Relaxed structures from a DFT study of interstitial C at the Frank partial of interstitial type in C (Fd-3m)

They can include metastable forms and reference structures, such as a clean host or a free molecule. Learned potentials proposed many of the starting structures, and made any amorphous part.

The defect in the dipole's cell (C625), relaxed in r2SCAN:
625
Lattice="13.1884 -13.3421 0.0001 13.2961 13.3421 0.0001 0 0 10.0687" pbc="T T T"
C 16.672 -8.158 0.004
C 16.7 -6.633 0.025
C 12.284 -6.459 0.007
C 18.185 -6.267 0.048
C 9.328 -6.069 0.004
C 13.762 -5.958 0.018
C 9.312 -4.504 0.025
C 13.775 -4.415 0.039
C 10.793 -3.914 0.04
C 15.274 -3.95 0.05
C 15.327 2.364 0.05
C 15.313 3.934 0.027
C 12.331 4.429 0.04
C 16.792 4.524 0.012
C 12.343 5.969 0.019
C 13.819 6.476 0.004
C 9.406 6.622 0.033
C 9.437 8.149 0.013
C 18.212 -4.711 0.062
C 19.701 -4.365 0.079
C 19.764 -2.812 0.077
C 15.31 -2.373 0.068
C 10.784 -2.345 0.069
C 7.779 -1.943 0.08
C 16.836 -1.914 0.088
C 12.296 -1.814 0.069
C 16.829 -0.258 0.139
C 12.308 -0.248 0.089
C 13.824 0.264 0.078
C 13.82 1.83 0.061
C 9.315 1.921 0.119
C 18.304 2.011 0.108
C 10.815 2.39 0.086
C 6.367 2.739 0.09
C 10.837 3.955 0.059
C 6.422 4.317 0.07
C 7.898 4.682 0.068
C 7.926 6.239 0.053
C 9.323 0.305 0.182
C 7.849 -0.165 0.29
C 18.249 0.363 0.407
C 5.33 -0.901 1.01
C 3.876 -0.721 1.078
C 3.866 0.714 1.1
C 20.841 0.945 1.107
C 13.002 -12.575 1.18
C 15.847 -10.584 1.211
C 11.587 -10.526 1.209
C 13.008 -10.005 1.216
C 8.636 -8.691 1.231
C 13.014 -8.491 1.239
C 10.091 -8.063 1.24
C 14.475 -8.011 1.25
C 7.133 -6.3 1.244
C 7.114 -4.746 1.245
C 4.12 -3.132 1.192
C 21.954 -3.113 1.244
C 23.451 -2.754 1.227
C 5.549 -2.388 1.183
C 23.591 -1.254 1.186
C 22.267 -0.702 1.161
C 22.275 0.741 1.152
C 2.532 1.26 1.153
C 24.919 1.279 1.184
C 20.568 2.421 1.215
C 4.154 3.113 1.226
C 21.989 3.156 1.215
C 18.987 4.773 1.249
C 18.97 6.325 1.242
C 16.03 6.558 1.249
C 16.013 8.086 1.229
C 13.091 8.504 1.238
C 17.471 8.714 1.218
C 13.1 10.018 1.215
C 14.521 10.541 1.198
C 14.493 12.076 1.165
C 13.114 12.586 1.179
C 17.393 -8.729 1.26
C 18.912 -6.86 1.309
C 10.072 -6.533 1.259
C 14.493 -6.488 1.272
C 15.979 -6.057 1.286
C 11.543 -5.961 1.271
C 20.417 -4.954 1.314
C 16.004 -4.503 1.307
C 11.539 -4.414 1.293
C 17.495 -4.09 1.324
C 8.566 -4.034 1.288
C 13.033 -3.891 1.302
C 8.534 -2.417 1.326
C 13.042 -2.336 1.322
C 10.034 -1.831 1.338
C 14.557 -1.834 1.33
C 14.555 -0.259 1.347
C 11.558 1.85 1.34
C 16.061 1.866 1.325
C 13.064 2.352 1.319
C 17.549 2.491 1.333
C 13.071 3.908 1.299
C 8.617 4.088 1.333
C 17.526 4.077 1.289
C 14.562 4.436 1.283
C 10.105 4.509 1.314
C 5.696 4.93 1.307
C 14.559 5.981 1.263
C 10.129 6.059 1.293
C 11.612 6.497 1.275
C 7.2 6.839 1.314
C 11.632 8.019 1.254
C 8.716 8.724 1.271
C 17.539 -2.482 1.356
C 19.023 -2.082 1.415
C 10.059 -0.235 1.399
C 11.555 0.277 1.361
C 16.05 0.26 1.369
C 7.082 2.092 1.418
C 8.579 2.497 1.369
C 7.118 0.435 1.662
C 18.987 -0.346 1.778
C 5.731 -0.067 2.159
C 20.383 0.101 2.245
C 4.635 1.047 2.347
C 13.674 -12.063 2.438
C 3.356 -2.726 2.439
C 3.251 -1.241 2.369
C 21.474 -1.035 2.397
C 1.862 -0.751 2.409
C 24.259 -0.748 2.443
C 1.856 0.757 2.417
C 24.256 0.764 2.44
C 22.872 1.256 2.423
C 12.439 12.073 2.445
C 13.712 -10.525 2.469
C 10.866 -10.03 2.474
C 15.154 -10.045 2.476
C 10.837 -8.526 2.494
C 15.192 -8.546 2.503
C 16.674 -8.153 2.52
C 12.286 -7.984 2.503
C 7.866 -6.736 2.504
C 16.703 -6.625 2.542
C 12.284 -6.459 2.524
C 9.328 -6.069 2.521
C 13.762 -5.957 2.535
C 9.311 -4.504 2.542
C 6.379 -4.315 2.491
C 6.321 -2.758 2.478
C 21.244 -2.51 2.5
C 4.862 2.518 2.478
C 22.752 2.744 2.465
C 19.779 2.789 2.499
C 15.3 3.946 2.546
C 19.723 4.344 2.5
C 16.778 4.552 2.534
C 21.185 5.071 2.495
C 12.342 5.969 2.535
C 16.767 6.103 2.513
C 13.818 6.477 2.519
C 9.404 6.625 2.548
C 18.235 6.763 2.499
C 13.818 8.001 2.498
C 9.434 8.154 2.528
C 18.214 8.296 2.485
C 15.267 8.546 2.484
C 10.915 8.552 2.51
C 15.241 10.047 2.459
C 10.953 10.052 2.487
C 12.396 10.535 2.472
C 18.186 -6.254 2.563
C 18.212 -4.686 2.578
C 13.773 -4.415 2.556
C 19.686 -4.323 2.589
C 10.791 -3.915 2.557
C 15.27 -3.945 2.569
C 19.739 -2.727 2.611
C 15.29 -2.376 2.592
C 10.781 -2.345 2.585
C 7.779 -1.942 2.596
C 16.792 -1.903 2.623
C 12.288 -1.814 2.586
C 12.292 -0.247 2.605
C 13.787 0.264 2.595
C 13.8 1.835 2.579
C 9.314 1.921 2.634
C 18.303 2.008 2.608
C 10.813 2.391 2.601
C 15.3 2.377 2.569
C 6.367 2.74 2.607
C 10.836 3.955 2.575
C 6.422 4.318 2.586
C 12.329 4.43 2.556
C 7.897 4.684 2.583
C 7.924 6.246 2.568
C 16.761 -0.276 2.687
C 9.323 0.305 2.697
C 7.849 -0.165 2.805
C 18.225 0.222 2.889
C 5.33 -0.901 3.527
C 3.877 -0.721 3.595
C 3.867 0.714 3.617
C 20.759 0.912 3.603
C 13 -12.575 3.697
C 15.848 -10.584 3.728
C 11.586 -10.527 3.727
C 13.008 -10.006 3.734
C 8.631 -8.694 3.748
C 4.12 -3.131 3.71
C 23.446 -2.752 3.742
C 5.549 -2.387 3.701
C 23.569 -1.251 3.697
C 22.229 -0.705 3.668
C 22.22 0.731 3.65
C 2.533 1.26 3.67
C 24.915 1.278 3.701
C 20.544 2.407 3.727
C 4.155 3.114 3.743
C 21.982 3.149 3.731
C 16.01 8.09 3.747
C 17.47 8.716 3.736
C 13.099 10.017 3.731
C 14.52 10.541 3.715
C 14.492 12.075 3.681
C 13.112 12.586 3.695
C 17.393 -8.728 3.776
C 13.013 -8.491 3.756
C 10.089 -8.066 3.757
C 14.474 -8.011 3.767
C 18.912 -6.857 3.822
C 10.071 -6.535 3.776
C 14.492 -6.488 3.789
C 7.132 -6.298 3.761
C 15.977 -6.056 3.803
C 11.542 -5.962 3.788
C 20.413 -4.941 3.824
C 7.114 -4.745 3.762
C 16 -4.503 3.824
C 11.536 -4.416 3.81
C 17.489 -4.088 3.843
C 8.565 -4.034 3.805
C 13.028 -3.893 3.819
C 21.952 -3.112 3.76
C 8.533 -2.417 3.844
C 13.032 -2.338 3.84
C 14.535 -1.836 3.848
C 16.03 1.874 3.828
C 13.052 2.356 3.837
C 17.531 2.498 3.82
C 13.065 3.911 3.816
C 8.617 4.087 3.848
C 17.516 4.088 3.791
C 14.554 4.443 3.801
C 10.104 4.509 3.83
C 18.983 4.777 3.763
C 5.696 4.931 3.822
C 14.555 5.986 3.781
C 10.129 6.058 3.808
C 18.969 6.328 3.759
C 11.612 6.497 3.791
C 16.025 6.567 3.767
C 7.198 6.844 3.824
C 11.632 8.018 3.77
C 13.091 8.504 3.754
C 8.714 8.726 3.785
C 17.52 -2.483 3.882
C 10.031 -1.831 3.855
C 14.509 -0.257 3.855
C 10.054 -0.234 3.916
C 11.543 0.277 3.878
C 15.975 0.265 3.87
C 11.55 1.852 3.858
C 7.083 2.092 3.935
C 8.58 2.497 3.885
C 19.007 -2.083 3.976
C 7.119 0.434 4.179
C 18.931 -0.355 4.347
C 5.731 -0.067 4.676
C 20.335 0.083 4.786
C 3.251 -1.241 4.886
C 21.454 -1.047 4.919
C 1.862 -0.751 4.925
C 1.856 0.757 4.933
C 24.24 0.761 4.948
C 4.636 1.047 4.864
C 22.844 1.248 4.929
C 13.674 -12.064 4.953
C 13.711 -10.525 4.985
C 10.862 -10.033 4.989
C 15.154 -10.046 4.993
C 10.834 -8.528 5.01
C 15.191 -8.547 5.02
C 16.673 -8.156 5.036
C 12.284 -7.986 5.02
C 7.865 -6.737 5.021
C 12.282 -6.46 5.041
C 9.327 -6.07 5.038
C 6.379 -4.315 5.009
C 6.321 -2.758 4.995
C 3.355 -2.726 4.956
C 21.248 -2.524 5.018
C 24.251 -0.75 4.952
C 4.862 2.517 4.995
C 22.745 2.738 4.978
C 19.768 2.784 5.004
C 19.719 4.341 5.013
C 16.773 4.558 5.044
C 21.182 5.069 5.011
C 16.765 6.106 5.028
C 13.817 6.478 5.038
C 18.235 6.765 5.016
C 13.818 8.001 5.017
C 9.436 8.149 5.043
C 18.214 8.297 5.003
C 10.916 8.55 5.024
C 15.266 8.546 5.003
C 15.24 10.047 4.977
C 10.954 10.05 5.001
C 12.395 10.534 4.986
C 12.435 12.073 4.957
C 16.702 -6.629 5.057
C 18.185 -6.261 5.077
C 13.76 -5.959 5.052
C 18.213 -4.698 5.09
C 9.31 -4.505 5.06
C 13.77 -4.417 5.073
C 19.692 -4.343 5.1
C 10.789 -3.916 5.074
C 15.265 -3.948 5.085
C 19.749 -2.758 5.139
C 15.281 -2.377 5.109
C 10.778 -2.346 5.103
C 7.779 -1.942 5.114
C 16.781 -1.897 5.128
C 12.281 -1.816 5.104
C 12.28 -0.246 5.124
C 16.657 -0.235 5.137
C 13.761 0.264 5.111
C 13.788 1.837 5.095
C 18.238 2.037 5.073
C 10.811 2.391 5.12
C 15.286 2.385 5.081
C 6.367 2.739 5.123
C 10.835 3.956 5.093
C 15.293 3.951 5.061
C 6.422 4.316 5.101
C 12.328 4.431 5.075
C 7.898 4.681 5.096
C 12.341 5.97 5.053
C 7.926 6.237 5.079
C 9.406 6.621 5.062
C 9.322 0.305 5.217
C 9.313 1.921 5.153
C 7.849 -0.165 5.324
C 18.029 0.398 5.356
C 5.33 -0.901 6.045
C 3.877 -0.722 6.113
C 3.867 0.713 6.134
C 20.741 0.89 6.133
C 12.998 -12.576 6.209
C 15.847 -10.585 6.244
C 11.584 -10.529 6.241
C 13.006 -10.007 6.249
C 4.12 -3.132 6.228
C 5.549 -2.388 6.218
C 23.576 -1.257 6.208
C 22.239 -0.716 6.181
C 22.214 0.723 6.163
C 2.533 1.259 6.186
C 24.912 1.277 6.21
C 20.543 2.396 6.235
C 21.98 3.143 6.241
C 13.099 10.017 6.248
C 14.52 10.541 6.232
C 14.491 12.075 6.197
C 13.111 12.585 6.209
C 8.63 -8.698 6.263
C 17.392 -8.732 6.292
C 13.012 -8.493 6.273
C 10.088 -8.068 6.273
C 14.473 -8.013 6.283
C 18.913 -6.87 6.336
C 10.07 -6.536 6.293
C 14.491 -6.491 6.305
C 7.132 -6.299 6.278
C 15.976 -6.062 6.318
C 11.54 -5.964 6.305
C 20.424 -4.988 6.328
C 7.114 -4.745 6.28
C 16.001 -4.51 6.337
C 11.535 -4.417 6.327
C 17.495 -4.104 6.349
C 8.565 -4.034 6.322
C 13.026 -3.896 6.336
C 21.962 -3.126 6.278
C 23.452 -2.759 6.256
C 16.013 1.883 6.34
C 17.522 2.541 6.311
C 4.154 3.112 6.26
C 13.067 3.91 6.337
C 17.512 4.096 6.302
C 14.557 4.441 6.321
C 10.105 4.508 6.348
C 18.983 4.778 6.277
C 5.695 4.925 6.338
C 14.556 5.984 6.301
C 10.13 6.057 6.325
C 18.969 6.327 6.275
C 11.613 6.496 6.309
C 16.027 6.562 6.287
C 7.204 6.822 6.331
C 11.632 8.018 6.287
C 16.011 8.087 6.267
C 13.091 8.504 6.272
C 8.721 8.711 6.3
C 17.47 8.714 6.254
C 17.544 -2.497 6.382
C 8.533 -2.417 6.362
C 13.029 -2.341 6.358
C 10.032 -1.831 6.375
C 14.528 -1.84 6.363
C 14.487 -0.259 6.37
C 10.055 -0.234 6.437
C 11.547 0.278 6.401
C 15.916 0.254 6.36
C 11.552 1.852 6.379
C 13.055 2.355 6.358
C 8.58 2.497 6.404
C 8.618 4.087 6.366
C 19.084 -2.173 6.478
C 7.083 2.092 6.453
C 7.119 0.434 6.697
C 18.131 0.349 6.958
C 19.171 -0.654 7.238
C 5.731 -0.067 7.193
C 3.25 -1.241 7.403
C 1.861 -0.752 7.441
C 20.45 0.054 7.359
C 1.855 0.757 7.449
C 4.635 1.046 7.381
C 22.862 1.249 7.438
C 13.672 -12.064 7.468
C 13.71 -10.527 7.502
C 10.862 -10.033 7.505
C 15.152 -10.048 7.509
C 15.188 -8.551 7.537
C 10.834 -8.529 7.527
C 12.284 -7.987 7.537
C 7.865 -6.738 7.537
C 6.379 -4.316 7.526
C 6.321 -2.759 7.513
C 3.355 -2.726 7.474
C 21.264 -2.558 7.541
C 21.511 -1.061 7.456
C 24.257 -0.751 7.468
C 16.769 -0.26 7.531
C 24.25 0.76 7.458
C 18.309 1.986 7.495
C 4.861 2.517 7.513
C 22.746 2.738 7.491
C 19.777 2.775 7.502
C 19.722 4.335 7.525
C 21.183 5.066 7.525
C 18.236 6.76 7.534
C 13.818 8 7.535
C 18.214 8.295 7.521
C 10.918 8.549 7.543
C 15.267 8.545 7.52
C 10.957 10.049 7.519
C 15.24 10.047 7.494
C 12.398 10.534 7.504
C 12.438 12.072 7.472
C 16.67 -8.162 7.553
C 16.697 -6.64 7.573
C 12.282 -6.461 7.558
C 18.18 -6.278 7.591
C 9.327 -6.07 7.555
C 13.759 -5.961 7.569
C 18.211 -4.734 7.6
C 9.311 -4.505 7.577
C 13.771 -4.419 7.589
C 19.715 -4.429 7.589
C 15.267 -3.955 7.599
C 10.791 -3.915 7.592
C 19.776 -2.942 7.611
C 15.294 -2.382 7.614
C 10.781 -2.345 7.622
C 7.779 -1.943 7.632
C 16.805 -1.928 7.613
C 12.288 -1.815 7.625
C 13.79 0.264 7.638
C 13.804 1.834 7.62
C 10.814 2.391 7.639
C 15.306 2.376 7.603
C 6.367 2.739 7.641
C 15.303 3.943 7.584
C 10.837 3.955 7.612
C 6.422 4.315 7.62
C 12.33 4.43 7.593
C 16.783 4.541 7.568
C 7.898 4.68 7.616
C 12.343 5.969 7.571
C 16.77 6.098 7.551
C 7.928 6.236 7.599
C 13.818 6.477 7.556
C 9.408 6.62 7.582
C 9.439 8.146 7.562
C 12.293 -0.247 7.651
C 9.323 0.305 7.735
C 9.314 1.921 7.671
C 7.849 -0.165 7.842
C 19.022 -1.043 8.598
C 5.33 -0.901 8.562
C 3.876 -0.721 8.63
C 13 -12.576 8.726
C 4.12 -3.132 8.744
C 5.548 -2.388 8.735
C 23.596 -1.258 8.736
C 22.273 -0.712 8.711
C 3.866 0.713 8.651
C 22.27 0.732 8.685
C 20.828 0.924 8.657
C 2.532 1.259 8.703
C 24.917 1.278 8.728
C 14.52 10.541 8.749
C 14.492 12.075 8.714
C 13.112 12.586 8.727
C 15.846 -10.585 8.762
C 11.585 -10.528 8.758
C 13.006 -10.008 8.766
C 8.632 -8.695 8.78
C 17.392 -8.731 8.811
C 13.011 -8.495 8.79
C 10.089 -8.066 8.791
C 14.47 -8.017 8.801
C 10.071 -6.535 8.81
C 14.487 -6.498 8.823
C 7.133 -6.302 8.795
C 15.967 -6.074 8.836
C 11.543 -5.962 8.822
C 7.114 -4.747 8.797
C 11.539 -4.414 8.844
C 8.565 -4.034 8.839
C 21.968 -3.124 8.799
C 23.459 -2.759 8.778
C 17.576 2.413 8.836
C 20.549 2.402 8.752
C 4.154 3.112 8.778
C 21.981 3.149 8.76
C 17.543 4.05 8.818
C 14.563 4.436 8.838
C 18.99 4.763 8.794
C 14.559 5.982 8.818
C 10.13 6.057 8.844
C 18.971 6.32 8.792
C 11.613 6.496 8.827
C 16.03 6.559 8.804
C 11.633 8.018 8.805
C 16.012 8.086 8.784
C 13.092 8.504 8.79
C 8.723 8.713 8.824
C 17.471 8.714 8.771
C 13.1 10.017 8.766
C 18.913 -6.867 8.859
C 20.428 -4.982 8.858
C 15.989 -4.534 8.855
C 17.465 -4.148 8.868
C 13.035 -3.892 8.854
C 17.517 -2.593 8.885
C 8.534 -2.418 8.879
C 19.065 -2.417 8.867
C 13.045 -2.335 8.874
C 10.034 -1.831 8.891
C 14.566 -1.834 8.878
C 14.579 -0.262 8.883
C 11.553 0.277 8.918
C 16.12 0.274 8.871
C 11.557 1.85 8.897
C 16.084 1.853 8.855
C 13.064 2.352 8.876
C 8.58 2.497 8.921
C 13.072 3.908 8.854
C 8.618 4.087 8.885
C 10.105 4.508 8.866
C 5.696 4.927 8.858
C 7.204 6.826 8.864
C 10.058 -0.234 8.955
C 7.083 2.092 8.97
C 7.118 0.435 9.214
C 19.172 -0.151 9.605
C 5.731 -0.067 9.71
C 3.25 -1.241 9.92
C 20.502 0.168 9.909
C 4.635 1.047 9.898
C 13.673 -12.064 9.987
C 13.71 -10.526 10.02
C 10.865 -10.03 10.023
C 15.153 -10.047 10.027
C 10.836 -8.526 10.045
C 6.379 -4.316 10.043
C 6.321 -2.759 10.03
C 3.355 -2.726 9.991
C 21.508 -1.033 9.972
C 1.861 -0.751 9.959
C 24.267 -0.749 9.993
C 1.855 0.757 9.967
C 24.263 0.763 9.984
C 22.882 1.256 9.967
C 4.861 2.517 10.03
C 22.752 2.743 10.012
C 21.185 5.068 10.046
C 18.238 6.758 10.05
C 18.215 8.294 10.037
C 15.267 8.545 10.037
C 10.957 10.05 10.039
C 15.24 10.047 10.011
C 12.399 10.534 10.024
C 12.444 12.073 9.995
C 15.19 -8.549 10.055
C 12.285 -7.985 10.054
C 7.866 -6.738 10.055
C 21.254 -2.521 10.051
C 19.78 2.782 10.052
C 19.724 4.337 10.05
C 16.775 6.091 10.062
C 13.818 8 10.051
C 10.917 8.55 10.063
